Simulation summary

formula  space group  system  theory  remark  result
ScGeBiTe4  No. 160  2D sheet, 1-layer slab  EV93  doubtful  EA 4.4 eV
ordered LiCdInTe2.5Se0.5  No. 1  -  PBEsol  doubtful  static k value 11
Ba3HfTi2O9  No. 164  neutral Va_Ti, 30-atom cell, chemical potentials of the pure elements  HSE06  doubtful: it includes the strain energy of another functional's geometry  ΔEf 17.2 eV
Ca2CdPSb  No. 36  -  PBEsol  -  median energy of optical transitions 3.022 eV
Zr6RhSn  No. 200  neutral Zr_Sn, 32-atom cell, chemical potentials of the pure elements  rVV10  doubtful: it includes the strain energy of another functional's geometry  ΔEf 1.7 eV
L21 MnCo2Si  -  Cd_Mn, 12.5% Cd-doped  r2SCAN  -  D(E) averaged from about 0.4 eV below to about 0.4 eV above EF 0.405 states/eV per atom; spin polarisation of the electronic states near the Fermi level 46.44 %; net μ_spin per cell 35.02 Bohr magnetons; maximum spin magnetic moment on a single atom 3.190 Bohr magnetons
Ca2Pt3NiSi4  No. 115  neutral Va_Si (site 3 of 3), 30-atom cell, chemical potentials of the pure elements  r2SCAN  -  ΔEf 2.3 eV
ZrNiCuSi2  I-4m2  Y substituting for Zr, 1 in 5  rev-vdW-DF2  -  D(E) averaged from about 0.4 eV below to about 0.4 eV above EF 0.328 states/eV per atom
TiWMo2Se4Te4  No. 8  -  r2SCAN+D3(BJ)  -  atomic volume 23 Å³ per atom
Y4Rh2Au  R-3m  (10-11) surface, 8.2 Å film  r2SCAN  -  electron work function 2.7 eV
PtTa2S6  No. 12  -  HSE06+D3(BJ)  -  D(E) averaged from about 0.4 eV below to about 0.4 eV above EF 0.055 states/eV per atom
Ba3Sn2BiO9  No. 164  neutral Bi_Sn, simulation box of 30 atoms  r2SCAN+SOC  -  D(E) averaged from about 0.4 eV below to about 0.4 eV above EF 0.081 states/eV per atom
ordered GaP0.4As0.2Sb0.4  No. 5  neutral H_i, simulation box of 30 atoms  r2SCAN  -  largest atomic shift in the host crystal 0.511 angstrom
Ag6Zn6Sn  No. 12  -  r2SCAN  -  D(E) averaged from about 0.4 eV below to about 0.4 eV above EF 0.254 states/eV per atom
Ba2CaB2S6  No. 12  -  PBEsol  without LO-TO splitting  ω_max(Γ) 840 cm-1
Hf5C4N  No. 87  (110) face, 10.3 Å slab  HSE03  -  calculated E_gap 0.0 eV
CdSn4Te5  No. 79  -  HSE06  -  D(E) averaged from about 0.2 eV below to about 0.2 eV above EF 0.082 states/eV per atom
Ca2AuGa  No. 38  (010) face, 4.1 Å slab  r2SCAN+SOC  -  surface formation energy 0.7 J/m2
VPdS2  No. 187  neutral Va_V, 36-atom cell, chemical potentials of the pure elements  PBEsol  -  ΔEf 4.7 eV
Mo5Pt4  I4/mmm  (110) surface, 11.8 Å film  optPBE-vdW  doubtful: it includes the strain energy of another functional's geometry  surface formation energy 2.2 J/m2
FePt2Sn4  P-1  Ni substituting for Fe, 1 in 4  HSE06  -  D(E) averaged from about 0.4 eV below to about 0.4 eV above EF 0.268 states/eV per atom; spin polarisation of the electronic states near the Fermi level 3.00 %; net μ_spin per cell 2.758 Bohr magnetons; maximum spin magnetic moment on a single atom 3.197 Bohr magnetons
LaYIrZn  No. 216  -  HSE12s  -  D(E) averaged from about 0.4 eV below to about 0.4 eV above EF 0.458 states/eV per atom
In2F3  No. 12  -  EV93  -  hole effective mass (harmonic mean over directions) 0.821 m_0
TiGeO4  I-4m2  (100) surface, 3.7 Å film  LDA  -  ionization energy 8.4 eV
BiTe2Br4  P-1  Sb substituting for Te (site 2 of 2), 1 in 8  HSE06+D3(BJ)  -  calculated energy gap between occupied and unoccupied states 0.841 eV; net μ_spin per cell 1 Bohr magnetons; maximum spin magnetic moment on a single atom 0.329 Bohr magnetons
ordered Hf0.25Ti0.75TaSi  No. 38  -  PET-OMAD-S (machine-learned potential)  -  Hill-averaged shear modulus GH 46.72 GPa; Hill-averaged Young's modulus 127.5 GPa; maximum zone-centre phonon frequency ω_max of the modelled cell 396.1 cm-1; ΔE_mix vs. I4/mmm TiTaSi and I4/mmm HfTaSi 8.123 meV per atom; Poisson's ratio (Hill) 0.364; longitudinal sound speed in the polycrystalline material 4.757 km s⁻¹
NbPd  No. 123  (110) face, 11.8 Å slab  r2SCAN+rVV10  doubtful: it includes the strain energy of another functional's geometry  surface formation energy 2.5 J/m2
SrBi2ZrO6  R3  -  LDA  -  calculated largest energy gap near the Fermi level 3.150 eV; calculated energy gap between occupied and unoccupied states 3.150 eV
Nb3MoRu  No. 15  W_Mo, substituted fraction x = 1/6  PBEsol  -  substitution energy E_sub 0.3 eV
CsScS2  No. 160  -  r2SCAN+rVV10+SOC  doubtful  hole effective mass (harmonic mean over directions) 0.614 m_0
ScInO  No. 166  (10-11) face, 11.8 Å slab  GAM  -  calculated E_gap 0.0 eV
Mg3Y2Au4  -  (10-10)-oriented film, thickness t ≈ 8 Å (ordered-cell indices)  rMGGAC  -  electron work function 3.2 eV